First-principles data

When gaseous Ru(EtCp)Me(CO) (name: carbonyl(ethylcyclopentadienyl)(methyl)ruthenium) is calculated with ωB97M-V//ωB97X-D3(BJ), the Ru 4d share of the extra electron's orbital in the relaxed anion is 58 %, the C 2p share of the extra electron's orbital in the relaxed anion is 30 % and the root-mean-square radius of the extra electron's orbital in the relaxed anion is 1.8 Å. We ran r²SCAN on the cubic stacking band of 4 layers on (0001) in gallium phosphide (space group P63mc) (upper and lower faces combined) and found that its expansion normal to the fault is -0.069 Å and its step in an electron's potential energy across the fault (going towards the cation face) is 0.012 eV. When the 36 In atoms in amorphous In-Ga oxide (In:Ga = 1:1) (defect-free, quenched sample 3) is calculated with r2SCAN with semicore states (remark: such values missed their lab check, which had only other elements; a learned potential made the glass), the mean size of the quadrupole coupling C_Q of ¹¹⁵In (over all) is 229 MHz, the mean size of the quadrupole coupling C_Q of ¹¹⁵In (over the 15 bonded to 5 O) is 284 MHz and the mean size of the quadrupole coupling C_Q of ¹¹⁵In (over the 21 bonded to 6 O) is 189 MHz. We ran r²SCAN on an O atom (bonded to 1 In and 3 Zn; 3.58 Å from the defect) at interstitial H (charge +1; as a hydroxyl; nearest metals Zn at 2.4 Å, Zn at 2.4 Å, Zn at 2.4 Å, In at 2.5 Å and In at 2.7 Å) in amorphous oxide of In and Zn in the atomic ratio 1:3 (remark: such values missed their lab check; a learned potential made the glass; the sign means little, as η is near 1) and found that its quadrupole coupling C_Q of ¹⁷O is -2.37 MHz and its field-gradient asymmetry η is 0.92. We ran transition-state theory on r2SCAN-D4//PBE0-D3(BJ) on the gas-phase reaction GaH2(NHMe) → GaH + MeNH2 (remark: not checked against measurements) and found that its log10 of the high-pressure rate constant in s⁻¹ (200 °C) is -13.2, its log10 of the high-pressure rate constant in s⁻¹ (300 °C) is -8.5 and its log10 of the high-pressure rate constant in s⁻¹ (400 °C) is -5.3. We ran r2SCAN+rVV10 on the reaction P-O + H2 → P-H + H-O of one molecule with one P-O bond in amorphous Si28B6P4O75 (BPSG, 3 B : 2 P : 14 Si) (one typical site, d(P–O) = 1.57 Å, ∠P–O–Si = 128°, attacked P coordination 4 O, leaving O coordination 1 P + 1 Si) (remark: this method missed its lab check on reaction energies; the glass is a bond-switching model) and found that its reaction energy (from the free gas and the empty glass, negative if favourable) is 0.50 eV. When the gas-phase dissociation TiF2(NH2) → TiF2 + NH2 is calculated with ωB97M-V//ωB97X-D3(BJ) (remark: not checked against measurements), the bond dissociation energy at 0 K is 4.07 eV. We ran ωB97X-D3(BJ) on the first-order saddle point on the gas-phase addition pathway from MoOF4 + BH3 to MoH(BH2O)F4 (S = 0 pathway, step 2 of 2) and found that its magnitude of the imaginary frequency is 147 cm-1 and its total Hirshfeld charge on the first reactant's atoms is -0.11 e. When the neon–chlorine neutral-atom pair in isolation (ΔE = E_pair − ΣE_atom, lowest electronic state identified) is calculated with scalar-relativistic Hartree-Fock (remark: not checked against measurements), the interaction energy (0.9 Å apart) is 57.66 eV, the interaction energy (1 Å apart) is 37.67 eV, the interaction energy (1.1 Å apart) is 25.86 eV, the interaction energy (1.2 Å apart) is 18.50 eV, the interaction energy (1.3 Å apart) is 13.50 eV and the interaction energy (1.4 Å apart) is 9.830 eV. When the R3m phase of InGaZnO4 with thallium impurities occupying 6.25% of the indium lattice sites (7.7×10²⁰ per cm³) (periodically doped crystal, Ga and Zn segregated by layer, neutral dopants, cell held at the pristine r2SCAN size and shape, no spin-orbit interaction) is calculated with LAK on r2SCAN geometries (remark: not checked against measurements), the calculated band gap of the undoped host is 1.978 eV and the calculated gap between the doped cell's filled and empty bands (at the sampled k-points) is 1.895 eV. When GeH4 adsorbed on bare Si0.5Ge0.5(100), with buckled dimers (p(2×2)) (coverage 0.82 per nm², intact) is calculated with ωB97M-V//r2SCAN+rVV10 (remark: the same calculation in r2SCAN+rVV10 missed its lab check; one random arrangement of the alloy), the adsorption energy (negative if bound) is -0.56 eV. We ran r²SCAN on an In atom (neighbours O at 2.01, 2.05, 2.08 and 2.11 Å; nearest metal Ga at 3.21 Å; 2.72 Å from the defect) at an O vacancy (charge +2; the missing O was bonded to 4 In; nearest metals In at 2.4 Å, In at 2.6 Å, In at 2.6 Å, In at 2.7 Å and Ga at 3.8 Å) in amorphous 3:2:1 indium-gallium-zinc oxide (remark: not checked against measurements; a learned potential made the glass; without the cell's charged background, about 0.2 eV higher per unit of positive charge; with the core hole its sign may differ) and found that its initial-state In 1s binding-energy shift (relative to its element's mean in the defect-free film) is 0.71 eV and its initial-state In 1s binding-energy shift (relative to the same atom without the defect) is 0.36 eV.